Calculated properties

compound	space group	case	method	remark	result
gaseous SiCl3(NEtMe)	-	name: trichloro(ethylmethylamino)silane	binary-encounter-Bethe (BEB) theory on Hartree-Fock orbitals with an ωB97M-V threshold	not checked against measurements	electron-impact total ionization cross section (TICS) at 70 eV 21.1 Å²; electron-impact total ionization cross section (TICS) at 100 eV 20.6 Å²; electron-impact total ionization cross section (TICS) at 200 eV 16.2 Å²; electron-impact total ionization cross section (TICS) at 500 eV 9.42 Å²; electron-impact total ionization cross section (TICS) at 1000 eV 5.68 Å²
In_Al in the surface plane of γ-TiAl(110) (Al termination)	-	indices of the four-atom cell	rev-vdW-DF2	-	vertical position of In above the clean surface's outermost atoms 0.27 Å; off-site displacement of In 0.27 Å; closest indium–aluminum contact distance 2.87 Å; closest indium–titanium contact distance 2.95 Å; In Bader charge -0.55 e; largest shift in a host atom's position 0.05 Å
isolated Mg⁰–Cr⁰ atom pair	-	lowest electronic state found, classical scattering by the repulsive part of the potential, by centre-of-mass energy	scalar-relativistic MP2	not checked against measurements	σ$_{MT}$(E = 100 eV) 3.01 Å²; σ$_{MT}$(E = 300 eV) 1.64 Å²; σ$_{MT}$(E = 1000 eV) 0.735 Å²; σ$_{MT}$(E = 3000 eV) 0.334 Å²
CoCp2 adsorbed on a free monolayer of h-BN	-	coverage 0.74 per nm², intact	r2SCAN+rVV10	-	energy cost of deforming the surface to its adsorbed geometry 0.01 eV; deformation energy of the adsorbate 0.00 eV; interaction term of the adsorption energy, with adsorbate and surface in their deformed geometries -0.46 eV; dispersion component of the adsorption energy from the nonlocal correlation functional -0.30 eV
SiO$_{2}$	-	struck O lattice atom, α-quartz structure, bonded to 2 Si, 180-atom cell at 0 K, kicked along [-0.02 0.02 0.01 -1], 43° from pointing at a bonded neighbour, on a line that passes 1.1 Å from the Si atom 1.2 Å ahead, one trajectory after a recoil of 22.6 eV	r2SCAN molecular dynamics	-	instantaneous KE of the primary recoil (t = 313.57 fs) 0.28 eV
InGaZnO$_{4}$ in a low-density amorphous state at 5.53 g/cm³	-	O atom (bonded to 3 In and 1 Ga; 3.52 Å from the defect) at an O vacancy (charge 0; the missing O was bonded to 4 In; nearest metals In at 2.0 Å, In at 2.1 Å, In at 2.5 Å, In at 2.5 Å and Ga at 3.5 Å)	r2SCAN meta-GGA	not checked against measurements; a learned potential made the glass; with the core hole its sign may differ	O 1s binding energy shift in the initial-state approximation, relative to the O mean in the pristine film 0.56 eV; O 1s binding energy shift in the initial-state approximation, relative to the same atom without the defect -0.07 eV
orthorhombic SnZn$_{5}$La$_{2}$	Cmcm, no. 63	r2SCAN structure, axes a < c < b	LAK + Boltzmann transport with a constant mean free path	not checked against measurements	Δρ$_{⊥}$/ρ$_{0}$ (orbital, averaged over three axes, Bλ = 100 T·nm) 3.0 %; Δρ$_{⊥}$/ρ$_{0}$ (orbital, averaged over three axes, Bλ = 1000 T·nm) 72 %; longitudinal orbital magnetoresistance Δρ/ρ at Bℓ = 100 T nm, averaged over three axes 1.6 %; longitudinal orbital magnetoresistance Δρ/ρ at Bℓ = 1000 T nm, averaged over three axes 31 %
isolated C⁰–Al⁰ atom pair	-	lowest electronic state found, classical scattering by the repulsive part of the potential, by centre-of-mass energy	scalar-relativistic CCSD(T)	not checked against measurements	σ$_{MT}$(E = 100 eV) 1.76 Å²; σ$_{MT}$(E = 300 eV) 0.867 Å²; σ$_{MT}$(E = 1000 eV) 0.359 Å²; σ$_{MT}$(E = 3000 eV) 0.126 Å²
the reaction Ru(EtCp)(dmpd)* + O* → Ru(dmpd)* + cyclo[C(CH2CH3)(O)CHCHCHCH]* on Ru(0001) precovered with 7.5 O per nm²	-	1.59 nm² cell, dmpd: 2,4-dimethylpentadienyl	r2SCAN+rVV10//rev-vdW-DF2	the same calculation in rev-vdW-DF2 missed its lab check on clean surfaces' barriers; the path may rise further; only an estimate, as no saddle converged	transition-state energy relative to the separately adsorbed reactants 2.52 eV
COS on H-terminated Si$_{0.5}$Ge$_{0.5}$(100)-(2×1), with one H per dimer atom	-	coverage 0.82 per nm², intact	r2SCAN+rVV10	not checked against measurements; one random arrangement of the alloy	ΔE$_{ads}$ (negative means binding) -0.21 eV
bare W(110) slab	-	reaction HfCp(NMe2)3 → Hf(C5H5)(NMe2)2* + NMe2* (HfCp(NMe2)3 = (cyclopentadienyl)tris(dimethylamido)hafnium) at a full inhibitor layer of N,N-dimethylaniline (bound by PhNMe2 → C8H10N* + ½ H2; 2.0 per nm²), 1.48 nm² cell, gas at 10 Pa	transition-state theory on optB88-vdW//r2SCAN+rVV10	not checked against measurements; from a constrained structure, not a true saddle; with estimated vibrations	log10(k/s⁻¹) from the adsorbed state at 250 °C -55.6
silicon vacancy near the interface between SiO$_{2}$ and Si(001) in model 3	-	3.3 Å into the Si from interface 2, at a site bonded to 4 Si	r2SCAN meta-GGA	one site in one model; the defect moves or rebonds away from this site; a nearby site is lower; a lower state of another sort isn't counted; the same calculation in HSE06 missed its lab check	E(+1/-2) − E$_{V}$, with E$_{V}$ of Si 0.38 eV
2×1-reconstructed Si(100) with both atoms of each dimer terminated by one Cl apiece	-	reaction Cl* + PH3 → PH2* + HCl, 1.18 nm² cell	HSE06-D3(BJ)//r2SCAN+rVV10	not checked against measurements	net reaction energy with reactants and products at infinite separation 0.34 eV
amorphous gallium zinc oxide with an atomic Ga:Zn ratio of 2:1	-	O atom (bonded to 3 Ga; 3.43 Å from the defect) at interstitial H (charge -1; as a hydroxyl; nearest metals Ga at 2.5 Å, Ga at 2.5 Å, Zn at 2.6 Å, Zn at 2.7 Å and Ga at 3.1 Å)	r2SCAN meta-GGA	such values missed their lab check; a learned potential made the glass; metals trap two of the electrons, and in HSE06 such forms are almost never as stable as charge +1; includes a lasting rearrangement of the glass	electric quadrupole coupling constant C_Q of the O-17 nucleus 5.05 MHz; electric field gradient asymmetry parameter 0.26
interstitial Zn in H-free amorphous SiOC at 9% C	-	charge 0, mean over cells' lowest sites	r2SCAN meta-GGA	the glass is a bond-switching model	Bader charge on the Zn atom 0.64 e; total spin moment M$_{tot}$ 0 Bohr magnetons
2H-AlN	-	Ca dopant on an Al site, in its lowest form at each charge	DD-r2SCAN	not checked against measurements	relaxation volume ΔV$_{rel}$ of the +1 charge state, Fermi energy at the valence band edge 12.4 Å³; defect relaxation volume in charge state +1 at E$_{F}$ = E$_{CBM}$ 19.5 Å³; linear strain dependence of the formation energy under in-plane biaxial tension on (001), defect charge +1, Fermi level pinned at the valence band edge -179 meV/%; strain coefficient of the formation energy for uniaxial stress along [100], tension positive, charge state q = +1, E$_{F}$ = VBM -64 meV/%
the reaction Si2Cl6* → SiCl2SiCl3* + Cl* on Si-terminated NbSi2(10-12)	-	-	RPBE//rev-vdW-DF2	-	transition-state energy relative to the gas-phase reactant 1.14 eV
the gas-phase reaction MoCl2(OiPr)3 → MoCl(OiPr)3 + Cl	-	-	a collision-limit estimate on PBE0-D3(BJ)	not checked against measurements	log10 of the upper-bound first-order rate constant (s⁻¹) in the high-pressure limit at 200 °C -15.2; log10 of the upper-bound first-order rate constant (s⁻¹) in the high-pressure limit at 300 °C -9.6; log10 of the upper-bound first-order rate constant (s⁻¹) in the high-pressure limit at 400 °C -5.7
orthorhombic HfO$_{2}$	Pca2$_{1}$, no. 29	Ar$_{i}$ diffusion, path: the lowest for long-range travel along one line, charge 0	r2SCAN meta-GGA	not checked against measurements	E$_{mig}$ 1.54 eV; ΔV$_{m}$ (> 0 if the migration barrier rises under compression) 0.4 Å³; ∂E$_{m}$/∂ε$_{biax}$ in the (001) plane, tensile strain positive 101 meV/%; strain sensitivity of the diffusion (migration) barrier, ∂E$_{m}$/∂ε, uniaxial stress along [100], tension positive 66 meV/%
the gas-phase dissociative electron attachment e⁻ + WHF4 → WHF3 + F⁻	-	-	CCSD(T)//ωB97X-D3(BJ)	not checked against measurements	minimum energy thermochemically required for the reaction at 0 K 1.54 eV
the gas-phase reaction HfCl4 + Si(NH2)4 → Hf(NHSi(NH2)3)Cl3 + HCl	-	second reactant: a molecular model of an amino group; surface modeled: silicon nitride	transition-state theory with Eckart tunneling on ωB97M-V//ωB97X-D3(BJ)	not checked against measurements; the pair has a much lower bound form, so the molecule may stay on the site instead; another of the model's groups binds in the highest saddle, which may lie too low; overstated, as the saddle lies below the reactants; the pair may be trapped as a complex	log10 rate constant (cm3 molecule-1 s-1, 100 °C, high-P limit) -13.0; log10 rate constant (cm3 molecule-1 s-1, 200 °C, high-P limit) -13.4; log10 rate constant (cm3 molecule-1 s-1, 300 °C, high-P limit) -13.7; log10 rate constant (cm3 molecule-1 s-1, 400 °C, high-P limit) -13.9
gas-phase negative ion formation via e⁻ + Si(GeH$_{3}$)Cl$_{3}$ → Si(GeH$_{3}$)Cl$_{2}$ + Cl⁻	-	-	PBE0-D3(BJ)//ωB97X-D3(BJ)	not checked against measurements	minimum energy thermochemically required for the reaction at 0 K 0.97 eV
HfCl$_{4}$ adsorbed at a fluorinated α-Al$_{2}$O$_{3}$(0001) surface carrying 5.1 singly coordinated and 5.1 bridging F atoms per nm²	-	coverage 0.73 per nm², intact	HSE06-D3//r2SCAN+rVV10	not checked against measurements	ΔE$_{ads}$ (negative means binding) -1.17 eV
homogeneous gas reaction in which CuI and Si$_{2}$H$_{6}$ swap ligands to yield CuH and SiH$_{3}$SiH$_{2}$I	-	-	PBE0-D3(BJ)//ωB97X-D3(BJ)	not checked against measurements	ΔH$_{rxn}$ at 298 K 80.8 kJ/mol